DFT results

| Formula | Space group | Functional | Result |
|---|---|---|---|
| WOF4 (tungsten(VI) oxytetrafluoride) | C2/c | r2SCAN+rVV10 | incompressibility 16 GPa |
| W3VS8 | P-6m2 | BEEF-vdW | V/N 19 Å³/atom |